Computed values

When Nb_{Hf} in trigonal hafnium zirconium selenide HfZrSe₄ (P-3m1, no. 164) (+1.5% biaxial strain in the (0001) plane, 1/4 doping) is calculated with rev-vdW-DF2, the net spin moment of the cell is 0.998 μB and the largest spin moment on one atom is 0.563 μB.
When the (100) surface of BaAl2Te4 (I422) (12.7 Å film) is calculated with PBEsol, the electron affinity is 3.6 eV.
We ran MACE-MPA-0 (machine-learned potential) on monoclinic aluminum gallium arsenide AlGaAs₂ (Cm, no. 8) and found that its volume is 24 Å³/atom.
We ran PBEsol on the (100) surface of CrAs (Pnma) (8.4 Å film) (remark: doubtful: the cells may differ in a second way, such as a distortion that only some of them made, so their differences needn't come from the stated change) and found that its net moment is 1.3 μB/atom.
We ran PBEsol on tetragonal scandium indium gallium nitride Sc₂InGaN₄ (110) (P4/mmm, no. 123) (film thickness 11.2 Å) and found that its surface energy is 1.0 J/m2.
We ran PBE+D3(BJ) on an isolated sheet of monoclinic zirconium molybdenum sulfide ZrMoS₄ (Cm, no. 8) (layer number N = 1) and found that its work function is 6.1 eV.
When Pd_{Rh} in C16 Zr₂Rh (1 of 8 replaced) is calculated with r2SCAN, the substitution energy is 0.3 eV.
When trigonal magnesium zinc oxide MgZnO₂ (11-20) (P3m1, no. 156) (film thickness 4.9 Å) is calculated with r2SCAN+rVV10 (remark: doubtful: it includes the strain energy of another functional's geometry), the surface energy is 1.5 J/m2.
We ran PBE on tetragonal Mg₂SnSiN₄ (I-4, no. 82) and found that its elastic constant C13 is 122.1 GPa, its elastic constant C33 is 182.9 GPa, its elastic constant C44 is 122.3 GPa, its Poisson's ratio (Hill average) is 0.272, its longitudinal speed of sound in a polycrystal is 7.696 km/s and its transverse speed of sound in a polycrystal is 4.306 km/s.
When the (001) surface of AgP2 (P21/c) (10.7 Å film) is calculated with PBEsol, the surface energy is 1.1 J/m2.
We ran PBE on orthorhombic Al₃As₂P (Imm2, no. 44) and found that its lattice constant a is 3.998 Å, its lattice constant b is 11.99 Å, its lattice constant c is 5.654 Å, its density is 3.206 g/cm³, its mean distance to the nearest neighbour is 2.419 Å and its mean distance from P to its 4 nearest neighbours is 2.398 Å.
When monoclinic PbSi₅Ge₆ (Cm, no. 8) is calculated with HSE06, the calculated band gap is 0.5 eV.
When Mg_{Sc} in rhombohedral scandium indium aluminum nitride Sc₂InAl₂N₅ (R-3m, no. 166) (25% Mg doping) is calculated with vdW-DF-C09 (remark: doubtful), the net spin moment of the cell is 0.224 μB and the largest spin moment on one atom is 0.118 μB.
When tetragonal Ru-Rh-Al compound RuRhAl₂ (110) (P4/mmm, no. 123) (film thickness 6.3 Å) is calculated with PBEsol, the work function is 4.8 eV.
When ramsdellite manganese dioxide (100) (film thickness 4.5 Å) is calculated with r2SCAN (remark: not the ground state), the largest spin moment on one atom is 2.418 μB.
When a neutral S vacancy (next to 3 Sn) in SnReS4 (P-6m2) (24-atom cell) is calculated with PBE+D3(BJ), the density of states within about 0.4 eV of the Fermi level is 0.493 states/eV per atom.
We ran PBEsol on an isolated sheet of B₂CSe and found that its lattice constant a is 2.944 Å, its mean distance to the nearest neighbour is 1.739 Å, its height between the outermost atoms is 2.826 Å and its mean distance from Se to its 3 nearest neighbours is 2.003 Å.
When B1 gadolinium nitride (001) (film thickness 4.9 Å) is calculated with LDA, the surface energy is 1.0 J/m2.
When Zn_{Si} in monoclinic yttrium aluminum silicide Y₂AlSi₂ (C2/m, no. 12) (1 of 14 replaced) is calculated with PBE, the density of states within about 0.4 eV of the Fermi level is 0.495 states/eV per atom.
When Pt_{Ni} in rhombohedral nickel carbide (1 of 24 replaced) is calculated with MACE-MPA-0 (machine-learned potential), the substitution energy is 0.5 eV.
We ran r2SCAN on monoclinic InNbSe₂Te₂ (P2/m, no. 10) and found that its density of states within about 0.4 eV of the Fermi level is 0.344 states/eV per atom.
We ran r2SCAN on O_{N} (next to 1 In, 3 Sc and 2 Y) in monoclinic yttrium scandium indium nitride YSc₂InN₄ (P2/m, no. 10) (6.25% O doping) and found that its lattice constant a is 5.672 Å, its lattice constant b is 3.287 Å, its lattice constant c is 5.732 Å, its mean distance from the doped site to its 6 nearest neighbours is 2.373 Å and its change in volume per atom is -0.213 %.
When trigonal gallium aluminum arsenide Ga₂AlAs₃ (11-20) (P3m1, no. 156) (film thickness 10.2 Å) is calculated with PET-MAD-S 1.6 (machine-learned potential), the surface energy is 0.7 J/m2.
When orthorhombic Ti-Ta-Al compound TiTaAl₄ (010) (Amm2, no. 38) (film thickness 3.9 Å) is calculated with optB88-vdW, the density of states within about 0.2 eV of the Fermi level is 0.660 states/eV per atom.
We ran PBE on orthorhombic nickel aluminum arsenide Ni₂AlAs (010) (Pmc2₁, no. 26) (film thickness 11.1 Å) (remark: doubtful: it includes the strain energy of another functional's geometry) and found that its surface energy is 1.0 J/m2.
When orthorhombic Au-Cu-Sn compound AuCuSn₈ (100) (C222, no. 21) (film thickness 13.3 Å) is calculated with revPBE, the work function is 3.9 eV.
We ran LDA on the (10-11) surface of LaAl2Pb2 (P-3m1) (7.3 Å film) and found that its work function is 4.2 eV.
When the (11-20) surface of AlB2-type YB2 (P6/mmm) (6.5 Å film) is calculated with r2SCAN, the density of states within about 0.2 eV of the Fermi level is 0.439 states/eV per atom.
When an isolated sheet of monoclinic Sb₄SSe₂Te₃ (Cm, no. 8) (2-layer) is calculated with r2SCAN+D3(BJ), the cleavage energy is 0.3 J/m2.
We ran r2SCAN on orthorhombic niobium pentoxide (Pbam, no. 55) and found that its lattice constant a is 5.483 Å, its lattice constant b is 12.38 Å and its lattice constant c is 3.546 Å.
We ran revPBE on trigonal Hf₂P₂S (11-20) (P-3m1, no. 164) (film thickness 3.8 Å) and found that its calculated band gap is 0.0 eV.
When orthorhombic niobium manganese phosphide NbMnP (010) (Pnma, no. 62) (film thickness 5.4 Å) is calculated with r2SCAN (remark: doubtful), the work function is 4.3 eV.